Simulation summary

When a Ga atom (bonded to 4 O at 1.80 to 1.87 Å) in InGaZnO₄ in a low-density amorphous state at 5.53 g/cm³ (defect-free, quenched sample 3) is calculated with HSE06 on r2SCAN geometries (remark: such values missed their lab check; a learned potential made the glass), the quadrupole coupling C_Q of ⁷¹Ga is 14.4 MHz.